{"formula": "HfTeSe4", "sg": "P2/m, no. 10", "xc": "optB86b-vdW", "calculated difference between the minimum direct gap and the fundamental band gap of the freestanding monolayer [eV]": 0.00, "monolayer ionization potential [eV]": 5.76, "ΔE_vac across an isolated layer [eV]": 0.00, "calculated band gap increase from bulk to freestanding monolayer [eV]": 0.37, "net magnetic moment per unit area of a freestanding monolayer [μB per nm²]": 0}
{"formula": "GeS2", "sg": "P6_3mc, no. 186", "xc": "vdW-DF-cx", "calculated difference between the minimum direct gap and the fundamental band gap of the freestanding monolayer [eV]": 0.47, "monolayer ionization potential [eV]": 6.44, "ΔE_vac across an isolated layer [eV]": 0.00, "calculated band gap increase from bulk to freestanding monolayer [eV]": 0.29, "net magnetic moment per unit area of a freestanding monolayer [μB per nm²]": 0}
{"formula": "WSeS", "sg": "P-3m1", "xc": "optB88-vdW", "calculated difference between the minimum direct gap and the fundamental band gap of the freestanding monolayer [eV]": 0.00, "monolayer ionization potential [eV]": 5.702, "ΔE_vac across an isolated layer [eV]": 0.72, "calculated band gap increase from bulk to freestanding monolayer [eV]": 0.81, "net magnetic moment per unit area of a freestanding monolayer [μB per nm²]": 0}
{"formula": "1T-PtTe2", "xc": "r2SCAN+rVV10", "calculated difference between the minimum direct gap and the fundamental band gap of the freestanding monolayer [eV]": 0.54, "monolayer ionization potential [eV]": 4.91, "ΔE_vac across an isolated layer [eV]": 0.00, "calculated band gap increase from bulk to freestanding monolayer [eV]": 0.78, "net magnetic moment per unit area of a freestanding monolayer [μB per nm²]": 0}
{"formula": "InAsTe3", "sg": "Cmc2_1, no. 36", "xc": "rev-vdW-DF2", "calculated difference between the minimum direct gap and the fundamental band gap of the freestanding monolayer [eV]": 0.23, "monolayer ionization potential [eV]": 5.249, "ΔE_vac across an isolated layer [eV]": 0.00, "calculated band gap increase from bulk to freestanding monolayer [eV]": 0.22, "net magnetic moment per unit area of a freestanding monolayer [μB per nm²]": 0}